DFT results

## Cu1 Mo1 in P4/mmm, No. 123, (110) slab, slab thickness = 5.4 Å
HSE06 results
remark: doubtful: it includes the strain energy of another functional's geometry
surface energy γ: 2.71 J/m^2

## Ga1 Hf4 Zn1 in P4/mcc, No. 124, (101) slab, slab thickness = 6.1 Å
HSE06 results
remark: doubtful: it includes the strain energy of another functional's geometry
surface energy γ: 1.88 J/m^2

## Cr1 Zn4 in I4/m, No. 87, (110) slab, slab thickness = 8.4 Å
HSE06 results
remark: doubtful: it includes the strain energy of another functional's geometry
surface energy γ: 0.95 J/m^2

## celestine (SrSO4) in Pnma, No. 62, (001) slab, slab thickness = 3.4 Å
MACE-MPA-0 (machine-learned potential) results
surface energy γ: 0.43 J/m^2